- bare Mo(110) versus amorphous Ta2O5 with 4.7 OH per nm², initial uptake of bis(cyclopentadienyl)dihydridomolybdenum with no inhibitor, precursor at 10 Pa: transition-state theory on r²SCAN+rVV10 (no better than guessing on published processes) (remark: this method missed its lab check on sticking probabilities; first steps on ideal surfaces, not a film's selectivity; one patch of a glass that a learned potential made; the slab has a lower form; this approach missed its lab check on selectivity; uptake on Mo(110) may be too high; uptake on Ta2O5 may be too low) log10 of the ratio of the uptake rate on Mo(110) to that on Ta2O5 at 250 °C 6.2, log10 of the ratio of the uptake rate on Mo(110) to that on Ta2O5 at 350 °C 5.9